A freestanding sheet of Bi1 Pd5 Se2 (I4/mmm) (1 layer) was studied in rVV10, where its work function equals 4.79 eV. A film with its surfaces parallel to the (100) planes of Nb1 Ta6 (about 10 Å thick ({210} on the underlying cubic axes)) was studied in mBEEF, where its work function equals 4.08 eV. The (001) face of Co5 Cu1 Ti6 (Immm) (6.3 Å film) was studied in r2SCAN (remark: doubtful), where its work function equals 4.22 eV. Within HSE06, the (001) surface of ScNi8P2 (C2/m) (13.4 Å film) is found to have a work function of 4.57 eV. Within PBEsol, a film with its surfaces parallel to the (10-10) planes of Ag1 Cl6 Tl2 V1 (about 12 Å thick (on the ordered crystal's own axes)) is found to have a work function of 4.95 eV. Within PBEsol, the (10-10) surface of Sc3PtGa2Al3 (P-62m) (11.5 Å film) is found to have a work function of 3.74 eV. The (010) face of Al5 Ga1 Ni6 (Cmmm) (6.1 Å film) was studied in PBEsol, where its work function equals 4.76 eV. The (100) face of Ag1 Ba1 Mg1 (I4/mmm) (7.1 Å film) was studied in r2SCAN, where its work function equals 2.69 eV. The (001) face of Co4 Sn6 Y1 (I-42m) (13.9 Å film) was studied in r2SCAN+rVV10, where its work function equals 4.83 eV. The (100) surface of ZrNb2N (P4/nmm) (9.8 Å film) was studied in PBEsol, where its work function equals 3.51 eV. Within PBEsol, the (110) face of In3 Se4 (C2/m) (3.8 Å film) (remark: doubtful: a missing or small moment may come from starting with too little spin, or none) is found to have a work function of 4.84 eV. The (11-20) face of Ge1 S2 Sc3 (P-3m1) (7.4 Å film) was studied in PBEsol, where its work function equals 3.76 eV. A film with its surfaces parallel to the (010) planes of Hf2 In3 Zr1 (about 13 Å thick ({110} on the underlying tetragonal axes), with Sn for the outermost In) was studied in PBEsol, where its work function equals 3.78 eV. Within LDA, a freestanding sheet of S1 Sn1 Te3 Zr1 is found to have a work function of 5.28 eV. Within r2SCAN, the (100) face of Ag2 Zr1 (I4/mmm) (5.3 Å film) is found to have a work function of 3.98 eV. The (100) surface of YB2C (Pbam) (13.4 Å film) was studied in r2SCAN+D3(BJ), where its work function equals 2.96 eV. The (010) face of Nb1 Ti3 (Amm2) (7.9 Å film) was studied in r2SCAN, where its work function equals 3.29 eV. Within HSE06, a film with its surfaces parallel to the (100) planes of B1 C1 Pd1 Y1 (about 9 Å thick (on the ordered crystal's own axes)) is found to have a work function of 3.51 eV. The (110) face of ordered Hf0.6Zr0.4C (I4/mmm) (9.3 Å film) was studied in PBEsol, where its work function equals 4.07 eV. The (11-20) face of Ga1 Mg1 (P-6m2) (7.9 Å film) was studied in vdW-DF2, where its work function equals 3.55 eV. A film with its surfaces parallel to the (10-10) planes of ordered TaW4.5Mo0.5 (about 8 Å thick ({211} on the underlying cubic axes)) was studied in r2SCAN, where its work function equals 4.26 eV. Within PBEsol, the (010) face of Cu7 Ni3 (C2/m) (7.1 Å film) is found to have a work function of 4.86 eV. The (010) surface of Ni3AsS (Pmc21) (12.9 Å film) was studied in HSE06, where its work function equals 4.94 eV. The (110) face of Cr4 Mo3 (I4/mmm) (10.5 Å film) was studied in LDA, where its work function equals 4.52 eV.